Computed values

## isolated system of one neutral sulfur atom and one neutral rubidium atom, lowest electronic state found, head-on collision, by centre-of-mass energy
scalar-relativistic LDA results
remark: not checked against measurements
distance of closest approach (at 1 eV): 1.906 Å
distance of closest approach (at 3 eV): 1.799 Å
distance of closest approach (at 10 eV): 1.583 Å
distance of closest approach (at 30 eV): 1.322 Å
distance of closest approach (at 100 eV): 1.042 Å
distance of closest approach (at 300 eV): 0.771 Å